Simulation summary

r2SCAN+SOC gives a neutral Al(Pt) center in Y4PtAl3 (Pmm2, No. 25) (supercell size: 32 atoms) a DOS near E_F (about ±0.4 eV) of 0.774 states/eV per atom. OFR2 predicts that LuIrAl (P-62m, No. 189) has a DOS near E_F (about ±0.4 eV) of 0.598 states/eV per atom. PBEsol predicts that Mg2Pd5Ag4Au (Cm, No. 8) has a DOS near E_F (about ±0.4 eV) of 0.354 states/eV per atom and an excess enthalpy over a mechanical mixture of C2/m Mg2Pd5Au5 and C2/m Mg2Pd5Ag5 of -4.668 meV per atom. MN15-L predicts that Ca3TaNb3N8 (R-3m, No. 166) has a DOS near E_F (about ±0.4 eV) of 0.234 states/eV per atom. HSE06 predicts that Sr2PdNiAs4 (Pm, No. 6) has a DOS near E_F (about ±0.4 eV) of 0.297 states/eV per atom. HSE12s predicts that a Sn(In) center in Mg8Ag2In (Imm2, No. 44) (sublattice concentration 1/4) has a DOS near E_F (about ±0.4 eV) of 0.291 states/eV per atom. HSE06 predicts that Ti3GaN2 (P63/mmc) has a DOS near E_F (about ±0.4 eV) of 0.384 states/eV per atom. r2SCAN gives a neutral Ti vacancy (next to 3 N) in Ti4BN2 (Cmcm) (42-atom cell) a DOS near E_F (about ±0.4 eV) of 0.474 states/eV per atom. HSE06 predicts that S substituting for N (site 2 of 2) in Hf8CN4 (R-3m) (1 in 8) has a DOS near E_F (about ±0.4 eV) of 0.355 states/eV per atom. r2SCAN+D4 predicts that a neutral Vac(Si) center in LaAu6Si2 (P4/mmm, No. 123) (supercell size: 36 atoms) has a DOS near E_F (about ±0.4 eV) of 0.321 states/eV per atom. r2SCAN+SOC gives a neutral Ag(Cu) center (site 1 of 2) in AgCu2I4 (I-4, No. 82) (supercell size: 35 atoms) a DOS near E_F (about ±0.4 eV) of 0.665 states/eV per atom. OFR2 predicts that La4BiAs2Se (P2/m) has a DOS near E_F (about ±0.4 eV) of 0.332 states/eV per atom. HSE06 gives a Sn(Ga) center in CaPtPdGa2 (I-4m2, No. 119) (sublattice concentration 1/10) a DOS near E_F (about ±0.4 eV) of 0.412 states/eV per atom. rev-vdW-DF2 predicts that HfTi3CrC5 (R3m, No. 160) has a DOS near E_F (about ±0.4 eV) of 0.412 states/eV per atom. PBEsol predicts that Nb2Al3 (Fdd2, No. 43) has a DOS near E_F (about ±0.4 eV) of 0.552 states/eV per atom. rev-vdW-DF2 predicts that Nb4Ru5Co (C2/m, No. 12) has a DOS near E_F (about ±0.4 eV) of 0.707 states/eV per atom.